| crystal | case | functional | remark | E_slab+ads − E_slab − E_ads,free [eV] |
|---|---|---|---|---|
| HNEtMe adsorbed on bare Si(100), with buckled dimers (p(2×2)) | undissociated, 0.85 molecules/nm² | RPBE-D3//r²SCAN+rVV10 | the same calculation in r2SCAN+rVV10 missed its lab check | -1.70 |
| SiMe3(NMe2) adsorbed on GaN(0001), with OH on three in four of the top Ga atoms and H2O on the rest | coverage 0.95 per nm², intact | HSE06-D3//r²SCAN+rVV10 | not checked against measurements; the slab has an unscreened polarization field; the surface is metastable, as it has a lower form; at best metastable, as a reacted form is lower in r2SCAN+rVV10 | -0.67 |
| Cl₂/β-Si₃N₄(0001) with 6.0 F nm⁻² and 6.0 NH nm⁻² | undissociated, 0.67 molecules/nm² | HSE06-D3//r²SCAN+rVV10 | not checked against measurements | -0.34 |
| SiPh(OMe)3 adsorbed on 4H-SiC(0001), with one OH on each top Si atom | coverage 0.56 per nm², intact | rev-vdW-DF2//r²SCAN+rVV10 | not checked against measurements; an idealized termination | -0.81 |